Computed values

We ran PBEsol on HSE06 geometries on P on Al's site in α-Al2O3 (R-3c) (charge -3, spin 1/2, about C1 symmetry) (remark: this charge is never the stable one) and found that its spin population summed over all Al atoms is 0.08 electrons, its spin population summed over all O atoms is 0.38 electrons and its spin population summed over all P atoms is 0.54 electrons. We ran r2SCAN on HSE06 geometries on a vacancy of N in wurtzite AlN (P63mc) (charge -2, spin 1/2, about Cs symmetry) and found that its spin population summed over all Al atoms is 0.71 electrons and its spin population summed over all N atoms is 0.28 electrons.